Computed values

formula & case & functional & remark & reaction energy (electronic) [eV] & Gibbs free energy of reaction at 200 °C and 1 bar partial pressure of each gas [eV] & Gibbs free energy of reaction at 300 °C and 1 bar partial pressure of each gas [eV] & Gibbs free energy of reaction at 400 °C and 1 bar partial pressure of each gas [eV] \\
\hline
reaction NbH3Cp2(g) + 2 Si2H6(g) → NbSi2(s) + 2 cyclo[CH(SiH3)CHCHCHCH](g) + 9/2 H2(g) & - & r2SCAN+rVV10//rev-vdW-DF2 & this method missed its lab check, putting depositions too far uphill & -0.80 & -2.87 & -3.27 & -3.67 \\
reaction Co(iPr-dad)2(g) + 2 SiH4(g) → CoSi2(s) + 8/3 CH3CCH(g) + 2 CH3CN(g) + C2H4(g) + 2 HCN(g) + 26/3 H2(g) & iPr-dad: 1,4-diisopropyl-1,4-diazabutadiene & RPBE//rev-vdW-DF2 & this method missed its lab check, putting depositions too far uphill & 8.18 & -2.93 & -4.88 & -6.84 \\
reaction Rh(EtCp)(CO)2(g) + 5/4 O2(g) → Rh(s) + cyclo[C(CHCH3)CHCHCHCH](g) + 2 CO2(g) + 1/2 H2O(g) & - & r2SCAN+rVV10//rev-vdW-DF2 & this method missed its lab check, putting depositions too far uphill & -4.91 & -5.66 & -5.81 & -5.96 \\
reaction Ir(C2H4)2Cp(g) + 6 chd(g) → Ir(s) + 7 C6H6(g) + 7/2 H2(g) + 3 CH4(g) & chd: 1,3-cyclohexadiene & r2SCAN+rVV10//rev-vdW-DF2 & this method missed its lab check, putting depositions too far uphill & -5.44 & -9.93 & -10.68 & -11.45 \\
reaction RuCl4(g) + 4/3 SiH3CH3(g) → Ru(s) + 4/3 SiCl3CH3(g) + 2 H2(g) & - & r2SCAN+rVV10//rev-vdW-DF2 & this method missed its lab check, putting depositions too far uphill & -5.52 & -5.86 & -5.92 & -5.99 \\
reaction TaI5(g) + 14 AlH(CH3)2(g) → Al3Ta(s) + 15/2 Al(CH3)3(g) + 2 Al(CH3)2I(g) + 3/2 Al(CH3)I2(g) + 7 H2(g) & - & optB88-vdW//rev-vdW-DF2 & this method missed its lab check, putting depositions too far uphill & -8.59 & -8.84 & -8.96 & -9.07 \\
the reaction Co(iPr-amd)2(g) → Co(s) + HiPr-amd(g) + CH3CCH(g) + 2 CH3CN(g) + 1/2 C2H4(g) + 2 H2(g) & HiPr-amd: N,N'-diisopropylacetamidine, iPr-amd: N,N'-diisopropylacetamidinate & RPBE//rev-vdW-DF2 & this method missed its lab check, putting depositions too far uphill & 2.97 & -1.99 & -2.86 & -3.74 \\
reaction MoO2Br2(g) + 2 H2(g) + 2/3 NH3(g) → Mo(s) + 1/3 N2(g) + 2 HBr(g) + 2 H2O(g) & - & r2SCAN+rVV10//rev-vdW-DF2 & this method missed its lab check, putting depositions too far uphill & 1.13 & 0.74 & 0.63 & 0.53 \\
reaction Ni(tmeda)Cl2(g) + 3/2 Si2H6(g) → NiSi2(s) + tmeda(g) + SiCl2(g) + 9/2 H2(g) & tmeda: tetramethylethylenediamine & RPBE//rev-vdW-DF2 & this method missed its lab check, putting depositions too far uphill & -0.90 & -3.54 & -4.03 & -4.52 \\
reaction RhF6(g) + 4 [Al(CH3)2Cl]2(g) + 9/2 H2(g) → RhAl(s) + 4 Al(CH3)Cl2(g) + 3 Al(CH3)F2(g) + 9 CH4(g) & - & r2SCAN+rVV10//rev-vdW-DF2 & this method missed its lab check, putting depositions too far uphill & -17.93 & -21.97 & -22.89 & -23.78 \\
reaction Ti(N(CH3)2)4(g) + Al(C2H5)3(g) → TiAl(s) + 2 HN(CH3)2(g) + 2 CH3NCH2(g) + 3 C2H4(g) + 3/2 H2(g) & - & rev-vdW-DF2 & this method missed its lab check, putting depositions too far uphill & 6.02 & 1.21 & 0.33 & -0.54 \\
reaction Ru(Me-amd)2(CO)2(g) + 1/3 Si3H8(g) → RuSi(s) + 2 CH3NCCH2(g) + 2 HCN(g) + 2 CO(g) + 13/3 H2(g) & Me-amd: N,N'-dimethylacetamidinate & optB88-vdW//rev-vdW-DF2 & this method missed its lab check, putting depositions too far uphill & 7.61 & 0.49 & -0.76 & -2.01 \\